[PW91] Ba₂CuTe₃ (P-6) (remark: doubtful: it includes the strain energy of another functional's geometry): heat of formation = -0.83 eV per atom
[DFT (r2SCAN)] ordered Nb₀.₈Ta₀.₂N (R-3m) (remark: doubtful: it includes the strain energy of another functional's geometry): heat of formation = -1.11 eV per atom
[DFT (PBEsol)] HfSnO₄ (Cmmm): heat of formation = -2.70 eV per atom
[DFT (PBE)] PdCoSn2Sb4 (C2/m): heat of formation = -0.17 eV per atom
[DFT (PBEsol)] Cs₂Au₂I₃Cl₃ (Fmm2) (remark: doubtful: it includes the strain energy of another functional's geometry): heat of formation = -0.98 eV per atom
[SevenNet-l3i5+D3(BJ) (machine-learned potential)] CsNaHI (P4mm): heat of formation = -0.87 eV per atom
[RPBE] PtPdNi4 (R-3m) (remark: doubtful: it includes the strain energy of another functional's geometry): heat of formation = 0.30 eV per atom
[DFT (PBEsol)] Ti2TaVSi4 (Pmmm): heat of formation = -0.47 eV per atom
[SevenNet-l3i5 (machine-learned potential)] Pb2ZrNbO6 (P4mm): heat of formation = -2.15 eV per atom
[DFT-LDA] GeBi₂Te₄ (R-3m): heat of formation = -0.19 eV per atom; vs experiment: formation enthalpy -114 kJ/mol, or -0.169 eV/atom
[rev-vdW-DF2] D022 TaGa₃ (remark: doubtful: it includes the strain energy of another functional's geometry): heat of formation = -0.16 eV per atom
[PET-OMat-S (machine-learned potential)] SnGeSi10 (Cm): heat of formation = 0.05 eV per atom
[DFT (PBEsol)] ZrTi3N4 (Pm-3m): heat of formation = -1.89 eV per atom
[DFT (PBE)] Si₄C₃Ge (Amm2): heat of formation = 0.20 eV per atom
[DFT (PBE)] LaTiNS₂ (I2₁2₁2₁): heat of formation = -1.64 eV per atom
[DFT-LDA] PbHgS₂ (P-4m2): heat of formation = -0.25 eV per atom
[PET-OMat-S (machine-learned potential)] MnFeCoSn (F-43m): heat of formation = -0.02 eV per atom
[DFT (PBE)] Sc₂Hf₂Co₄Ge₇ (I4/mmm): heat of formation = -0.59 eV per atom
[DFT (PBE)] Al₃AsS₃ (R3m) (remark: doubtful: it includes the strain energy of another functional's geometry): heat of formation = -0.07 eV per atom
[DFT (PBE)] InGaAlN₃ (P2₁): heat of formation = -0.70 eV per atom
[DFT (PBE)] KScSn₂O₆ (Amm2): heat of formation = -1.93 eV per atom
[DFT-LDA] Ge2Ga2Te5 (R3m): heat of formation = -0.18 eV per atom
[DFT (PBEsol)] ordered Hf₀.₂₅Zr₀.₇₅O₂ (Pmmm) (remark: doubtful: it includes the strain energy of another functional's geometry): heat of formation = -3.51 eV per atom
[DFT (PBEsol)] KNbSe₃ (R3m): heat of formation = -0.74 eV per atom